## amorphous indium gallium zinc oxide with an atomic ratio of In:Ga:Zn = 1:3:6, O atom (bonded to 2 Ga and 2 Zn at 1.90 to 2.12 Å), defect-free, quenched sample 4
LAK on r2SCAN geometries results
remark: such values missed their lab check; a learned potential made the glass; the sign means little, as η is near 1
quadrupole coupling C_Q of ¹⁷O: 2.09 MHz

## a-InGaZnO$_4$ (cooling rate 3 K/ps), O atom (bonded to 1 In, 1 Ga and 2 Zn; 2.91 Å from the defect) at an O vacancy (charge 0; the missing O was bonded to 3 In and 1 Zn; nearest metals In at 1.4 Å, In at 2.0 Å, In at 2.7 Å, Zn at 2.7 Å and Ga at 3.1 Å)
HSE06 on r2SCAN geometries results
remark: such values missed their lab check; a learned potential made the glass; it may ionize in a larger cell; the sign means little, as η is near 1
quadrupole coupling C_Q of ¹⁷O: 2.49 MHz

## In-Zn-O in the amorphous phase (In:Zn at. ratio 2:1), O atom (bonded to 2 In and 1 Zn; 3.09 Å from the defect) at an O vacancy holding one H (charge -1; as H on metal; the missing O was bonded to 3 In; nearest metals In at 2.0 Å, In at 2.0 Å, In at 2.2 Å, In at 3.3 Å and In at 3.8 Å)
r2SCAN results
remark: such values missed their lab check; a learned potential made the glass; the structure isn't a minimum in HSE06; it may ionize in a larger cell; metals trap two of the electrons, and in HSE06 such forms are almost never as stable as charge +1; includes a lasting rearrangement of the glass
quadrupole coupling C_Q of ¹⁷O: 4.28 MHz
field-gradient asymmetry η: 0.80

## amorphous In-Zn oxide (In:Zn = 1:3), O atom (bonded to 5 Zn; 2.83 Å from the defect) at an O vacancy holding one H (charge -1; as H on metal; the missing O was bonded to 1 In and 3 Zn; nearest metals Zn at 1.9 Å, Zn at 2.0 Å, Zn at 2.1 Å, In at 2.1 Å and Zn at 3.0 Å)
LAK on r2SCAN geometries results
remark: such values missed their lab check; a learned potential made the glass; it may ionize in a larger cell; metals trap two of the electrons, and in HSE06 such forms are almost never as stable as charge +1
quadrupole coupling C_Q of ¹⁷O: -3.00 MHz

## amorphous indium gallium zinc oxide with an atomic ratio of In:Ga:Zn = 10:1:1, O atom (bonded to 4 In at 2.08 to 2.23 Å), defect-free, quenched sample 2
HSE06 on r2SCAN geometries results
remark: such values missed their lab check; a learned potential made the glass
quadrupole coupling C_Q of ¹⁷O: 2.74 MHz

## amorphous In-Ga-Zn oxide (In:Ga:Zn = 1:4:1), O atom (bonded to 1 In and 2 Ga at 1.83 to 2.11 Å), defect-free, quenched sample 2
HSE06 on r2SCAN geometries results
remark: such values missed their lab check; a learned potential made the glass
quadrupole coupling C_Q of ¹⁷O: -4.72 MHz

## amorphous indium gallium zinc oxide with an atomic ratio of In:Ga:Zn = 5:1:3, O atom (bonded to 1 In and 3 Zn; to 2 In and 2 Zn without the defect; 3.30 Å from the defect) at an O vacancy holding one H (charge -1; as H on metal; the missing O was bonded to 2 In, 1 Ga and 1 Zn; nearest metals In at 1.8 Å, In at 1.9 Å, In at 2.7 Å, In at 3.3 Å and Ga at 3.6 Å)
LAK on r2SCAN geometries results
remark: such values missed their lab check; a learned potential made the glass; it may ionize in a larger cell; metals trap two of the electrons, and in HSE06 such forms are almost never as stable as charge +1
quadrupole coupling C_Q of ¹⁷O: -2.13 MHz

## amorphous In-Ga-Zn oxide (In:Ga:Zn = 1:3:2), O atom (bonded to 2 Ga and 1 Zn at 1.83 to 1.98 Å), defect-free, quenched sample 5
r2SCAN with semicore states results
remark: such values missed their lab check; a learned potential made the glass
quadrupole coupling C_Q of ¹⁷O: 5.18 MHz

## In-Zn-O in the amorphous phase (In:Zn at. ratio 1:1), O atom (bonded to 2 In and 2 Zn at 1.95 to 2.48 Å), defect-free, quenched sample 3
r2SCAN results
remark: such values missed their lab check; a learned potential made the glass
quadrupole coupling C_Q of ¹⁷O: 5.70 MHz
field-gradient asymmetry η: 0.34

## amorphous indium gallium zinc oxide with an atomic ratio of In:Ga:Zn = 3:2:1, O atom (bonded to 3 In and 1 Ga at 1.85 to 2.25 Å), defect-free, quenched sample 1
LAK on r2SCAN geometries results
remark: such values missed their lab check; a learned potential made the glass
quadrupole coupling C_Q of ¹⁷O: -2.56 MHz

## amorphous indium gallium zinc oxide with an atomic ratio of In:Ga:Zn = 1:1:2, O atom (bonded to 1 Ga and 3 Zn at 1.87 to 2.09 Å), defect-free, quenched sample 5
r2SCAN results
remark: such values missed their lab check; a learned potential made the glass
quadrupole coupling C_Q of ¹⁷O: 2.57 MHz
field-gradient asymmetry η: 0.33

## Ga-Zn-O in the amorphous phase (Ga:Zn at. ratio 1:2), O atom (bonded to 4 Zn; 3.81 Å from the defect) at interstitial H (charge -1; as a hydroxyl; nearest metals Ga at 2.3 Å, Zn at 2.4 Å, Ga at 2.7 Å, Ga at 2.8 Å and Zn at 2.9 Å)
HSE06 on r2SCAN geometries results
remark: such values missed their lab check; a learned potential made the glass; metals trap two of the electrons, and in HSE06 such forms are almost never as stable as charge +1
quadrupole coupling C_Q of ¹⁷O: -2.78 MHz

## In-Ga-O in the amorphous phase (In:Ga at. ratio 1:1), O atom (bonded to 1 In and 2 Ga at 1.88 to 2.18 Å), defect-free, quenched sample 2
HSE06 on r2SCAN geometries results
remark: such values missed their lab check; a learned potential made the glass
quadrupole coupling C_Q of ¹⁷O: 4.77 MHz

## amorphous In-Ga-Zn oxide (In:Ga:Zn = 2:1:1), O atom (bonded to 2 In and 2 Zn at 1.94 to 2.20 Å), defect-free, quenched sample 6
r2SCAN with semicore states results
remark: such values missed their lab check; a learned potential made the glass
quadrupole coupling C_Q of ¹⁷O: 0.91 MHz

## amorphous indium gallium zinc oxide with an atomic ratio of In:Ga:Zn = 1:2:1, O atom (bonded to 1 In, 2 Ga and 1 Zn; 3.88 Å from the defect) at an O vacancy holding one H (charge -1; as H on metal; the missing O was bonded to 3 Ga; nearest metals Ga at 1.4 Å, Zn at 2.0 Å, Ga at 2.3 Å, Zn at 3.0 Å and Ga at 3.2 Å)
HSE06 on r2SCAN geometries results
remark: such values missed their lab check; a learned potential made the glass; metals trap two of the electrons, and in HSE06 such forms are almost never as stable as charge +1
quadrupole coupling C_Q of ¹⁷O: 1.99 MHz

## amorphous indium gallium zinc oxide with an atomic ratio of In:Ga:Zn = 3:1:1, O atom (bonded to 3 In and 1 Ga at 1.87 to 2.22 Å), defect-free, quenched sample 3
r2SCAN with semicore states results
remark: such values missed their lab check; a learned potential made the glass; the sign means little, as η is near 1
quadrupole coupling C_Q of ¹⁷O: 2.30 MHz

## In-Ga-O in the amorphous phase (In:Ga at. ratio 1:5), O atom (bonded to 4 Ga; 3.08 Å from the defect) at interstitial H (charge -1; as a hydroxyl; nearest metals Ga at 2.3 Å, Ga at 2.4 Å, In at 2.6 Å, Ga at 2.8 Å and Ga at 3.0 Å)
LAK on r2SCAN geometries results
remark: such values missed their lab check; a learned potential made the glass; metals trap two of the electrons, and in HSE06 such forms are almost never as stable as charge +1
quadrupole coupling C_Q of ¹⁷O: -4.02 MHz

## In-Ga-O in the amorphous phase (In:Ga at. ratio 3:1), O atom (bonded to 4 In; 3.98 Å from the defect) (the lower in coupling of 2 such) at an O vacancy holding two H (charge +2; as one H on metal and a hydroxyl; the missing O was bonded to 1 In and 2 Ga; nearest metals Ga at 1.7 Å, Ga at 2.2 Å, In at 2.4 Å, In at 3.2 Å and Ga at 3.4 Å)
LAK on r2SCAN geometries results
remark: such values missed their lab check; a learned potential made the glass; includes a lasting rearrangement of the glass
quadrupole coupling C_Q of ¹⁷O: -1.22 MHz

## amorphous In-Ga-Zn oxide (In:Ga:Zn = 4:2:3), O atom (bonded to 2 In and 2 Zn at 1.95 to 2.26 Å), defect-free, quenched sample 2
LAK on r2SCAN geometries results
remark: such values missed their lab check; a learned potential made the glass
quadrupole coupling C_Q of ¹⁷O: -1.79 MHz

## amorphous In-Ga-Zn oxide (In:Ga:Zn = 1:1:4), O atom (bonded to 4 Zn; 3.40 Å from the defect) at an O vacancy (charge +2; the missing O was bonded to 1 In, 1 Ga and 2 Zn; nearest metals Zn at 1.7 Å, Zn at 2.1 Å, Ga at 2.3 Å, In at 2.7 Å and Zn at 3.1 Å)
HSE06 on r2SCAN geometries results
remark: such values missed their lab check; a learned potential made the glass
quadrupole coupling C_Q of ¹⁷O: -2.55 MHz

## Ga-Zn-O in the amorphous phase (Ga:Zn at. ratio 1:5), O atom (bonded to 4 Zn at 1.90 to 2.04 Å), defect-free, quenched sample 2
r2SCAN results
remark: such values missed their lab check; a learned potential made the glass
quadrupole coupling C_Q of ¹⁷O: -1.91 MHz
field-gradient asymmetry η: 0.87

## amorphous indium gallium zinc oxide with an atomic ratio of In:Ga:Zn = 4:1:1, O atom (neighbours Zn at 1.98 Å (which has 4 O), In at 2.10 Å (5 O), Zn at 2.12 Å (5 O), In at 2.26 Å (6 O); 3.82 Å from the defect) at interstitial H (charge -1; as H on metal; nearest metals In at 1.8 Å, In at 2.0 Å, In at 2.4 Å, In at 3.2 Å and In at 3.6 Å)
HSE06 on r2SCAN geometries results
remark: such values missed their lab check; a learned potential made the glass; the structure isn't a minimum in HSE06; usually not the lowest form at this charge; includes a lasting rearrangement of the glass
quadrupole coupling C_Q of ¹⁷O: 2.27 MHz
field-gradient asymmetry η: 0.78

## In-Ga-O in the amorphous phase (In:Ga at. ratio 1:2), O atom (bonded to 2 In and 1 Ga; 3.92 Å from the defect) at an O vacancy (charge +2; the missing O was bonded to 1 In and 2 Ga; nearest metals Ga at 2.1 Å, In at 2.1 Å, Ga at 2.2 Å, Ga at 2.6 Å and Ga at 3.4 Å)
r2SCAN results
remark: such values missed their lab check; a learned potential made the glass; includes a lasting rearrangement of the glass
quadrupole coupling C_Q of ¹⁷O: 5.41 MHz
field-gradient asymmetry η: 0.26

## In-Zn-O in the amorphous phase (In:Zn at. ratio 5:1), O atom (neighbours In at 2.06 Å (which has 6 O), In at 2.09 Å (5 O), In at 2.11 Å (6 O); 2.67 Å from the defect) at an O vacancy holding one H (charge -1; as H on metal; the missing O was bonded to 3 In; nearest metals In at 1.9 Å, In at 2.0 Å, In at 2.4 Å, In at 2.7 Å and Zn at 4.0 Å)
r2SCAN results
remark: such values missed their lab check; a learned potential made the glass; the structure isn't a minimum in HSE06; it may ionize in a larger cell; metals trap two of the electrons, and in HSE06 such forms are almost never as stable as charge +1
quadrupole coupling C_Q of ¹⁷O: 3.82 MHz
field-gradient asymmetry η: 0.59

## amorphous indium gallium zinc oxide with an atomic ratio of In:Ga:Zn = 2:2:1, O atom (bonded to 2 In and 1 Zn at 1.98 to 2.06 Å), defect-free, quenched sample 2
LAK on r2SCAN geometries results
remark: such values missed their lab check; a learned potential made the glass
quadrupole coupling C_Q of ¹⁷O: 4.89 MHz

## Ga-Zn-O in the amorphous phase (Ga:Zn at. ratio 2:1), O atom (bonded to 1 Ga and 2 Zn; 3.02 Å from the defect) at interstitial H (charge +1; as a hydroxyl; nearest metals Zn at 2.3 Å, Ga at 2.4 Å, Zn at 2.6 Å, Zn at 2.8 Å and Ga at 3.1 Å)
HSE06 on r2SCAN geometries results
remark: such values missed their lab check; a learned potential made the glass; the sign means little, as η is near 1
quadrupole coupling C_Q of ¹⁷O: -4.06 MHz

## In$_2$O$_3$ in the amorphous state, O atom (bonded to 4 In at 2.06 to 2.45 Å) (the lower in coupling of 2 such), defect-free, quenched sample 2
r2SCAN results
remark: such values missed their lab check; a learned potential made the glass
quadrupole coupling C_Q of ¹⁷O: 1.33 MHz
field-gradient asymmetry η: 0.56